First-principles data

At the MS-PBEl level, Cs2ScI5 (space group P4/mmm) (-1.5% uniaxial strain along [001]) shows an electron band mass of 2.90 m₀.

According to GGA-PBEsol, Be₂Cd₃SSe₄ (space group No. 119) has an E_f of -0.61 eV per atom.

At the HSE level, BaSrTl₂I₆ (space group No. 146) (remark: doubtful: it includes the strain energy of another functional's geometry) shows an E_f of -1.53 eV per atom.

According to HISS, TaRu₄Al₃ (space group No. 123) has a B0 of 256 GPa.

According to GGA-PBEsol, LaBi₂O₄Cl (space group No. 123) (under biaxial strain of +1% in the (001) plane) has an electron band mass of 0.27 m₀.

According to GGA-PBEsol, LiCu₂AgZrSe₄ (space group No. 111) (+1.5% [001]/[100] shear strain) has a strain energy per atom of 0.224 meV atom⁻¹ and a shearing stress of 0.214 GPa.

According to r²SCAN, Cr3Co (space group Pm-3n) (on the lattice of Cr3Pd) has an average nearest-neighbor distance ⟨dNN⟩ of 2.374 angstrom and an average Co-site bond length (12 nearest neighbors) of 2.578 angstrom.

At the DFT-LDA level, IrSn₂ (space group No. 225) (+1.6% (001) biaxial strain, out-of-plane dimension fixed) shows an average DOS within approximately ±0.2 eV of the Fermi level of 0.481 states/eV per atom and an avg. Fermi velocity vF of 6.993 10⁵ m/s.